monoclinic Mg2SnTa2O9 (Cc)
functional: HSE06
net magnetic moment μ: 0.0 Bohr magnetons per atom

monoclinic Ca2WO5 (P2_1)
functional: r2SCAN+U
net magnetic moment μ: 0.0 Bohr magnetons per atom

tetragonal OsIr3Al4 (P4/mmm)
functional: r2SCAN
net magnetic moment μ: 0.0 Bohr magnetons per atom

FeCoBe8AlSi (R3m)
functional: r2SCAN
net magnetic moment μ: 0.0 Bohr magnetons per atom

AgZn3AuO5 (Cm)
functional: HSE06
net magnetic moment μ: 0.0 Bohr magnetons per atom

monoclinic Mg3HgAs16 (C2)
functional: r2SCAN
net magnetic moment μ: 0.0 Bohr magnetons per atom

In4As3P (Pmm2)
functional: r2SCAN+rVV10
net magnetic moment μ: 0.0 Bohr magnetons per atom

tetragonal Mo2CuGa2Al3 (P-4m2)
functional: r2SCAN
net magnetic moment μ: 0.0 Bohr magnetons per atom

rhombohedral TlTbTe2 (R-3m)
functional: r2SCAN+rVV10
remark: 4f moments left out
net magnetic moment μ: 0.0 Bohr magnetons per atom

orthorhombic AgGeO(AsO4) (Pna2_1)
functional: r2SCAN+rVV10
net magnetic moment μ: 0.0 Bohr magnetons per atom

monoclinic ZnAs2 (P2_1/c)
functional: r2SCAN
net magnetic moment μ: 0.0 Bohr magnetons per atom

cubic Si2OBr6 (Pa-3)
functional: HSE06
net magnetic moment μ: 0.0 Bohr magnetons per atom